DFT results

| crystal | system | functional | lowest Wiberg bond index (WBI) among the V–carboxyl O bonds | WBI_max for V–O(carboxyl) | smallest Wiberg bond order among the V–OH2 bonds | maximum V–OH₂ Wiberg bond index |
|---|---|---|---|---|---|---|
| [V(C3H2O4)(H2O)4]⁺ cation in water | octahedral, triplet, ligand bound by 2 carboxyl O; ligand, in any protonation state: malonate | ωB97M-V/SMD//B3LYP-D4 with no outer waters | 0.53 | 0.57 | 0.31 | 0.34 |